DFT results

According to PET-OMAD-S (machine-learned potential), intermetallic RuRh3 (space group I4/mmm) has a bulk elastic modulus of 288 GPa. According to LDA+U, the (0 0 1) surface plane of Al2V2O7 (aluminum vanadium oxide) (space group C2/c) (slab thickness = 9.7 Å) (remark: doubtful: it includes the strain energy of another functional's geometry) has a specific surface energy of 1.16 J m⁻². At the LDA level, the intermetallic Ti3Ir (0 1 0) surface (space group Immm) (slab thickness = 6.6 Å) shows a DOS near E_F (about ±0.2 eV) of 1.566 states/eV per atom. At the HISS level, H(O) (next to 2 As and 1 Ru) in RuAsO4 (space group I41md) (substituted fraction x = 1/16) shows a DOS near E_F (about ±0.4 eV) of 0.146 states/eV per atom. According to HSE06, neutral V(Sb) in BaSrAg2Sb2 (barium strontium silver antimonide) (space group P-3m1) (periodic cell with 24 atoms) has a calculated highest occupied to lowest unoccupied eigenvalue gap of 0.000 eV. According to r²SCAN, neutral V(Pd) (site 1 of 3) in Sr2Pd4SnSb3 (strontium palladium tin antimonide) (space group P-4m2) (periodic cell with 30 atoms) has a DOS near E_F (about ±0.4 eV) of 0.477 states/eV per atom. According to HSE06, intermetallic Y5LuRu4Ni2 (space group I4/mmm) has a calculated electronic band gap of 0.00 eV. At the r²SCAN level, the intermetallic Au3Ag (1 0 0) surface (space group I4/mmm) (slab thickness = 6.1 Å) shows a DOS near E_F (about ±0.2 eV) of 0.240 states/eV per atom.